Simulation summary

formula  system  theory  remark  Cu 2p3/2 core-level binding energy (CLBE, Fermi-level reference, aligned to one measured peak) [eV]  Cu 2p3/2 BE shift from the substrate signal [eV]
bare (100)-oriented copper surface  surface Cu atom (bonded to 8 Cu, and to O of the adsorbate; level with the adsorbate-free surface's top heavy atom; one of 4 alike) beside the adsorbed product of the step H2O → OH* + H* (H2O dissociates at a bond to H), surface concentration Γ = 0.99 nm⁻²  RPBE ΔSCF on r2SCAN+rVV10 geometries  the product may have lower forms  932.38  -0.43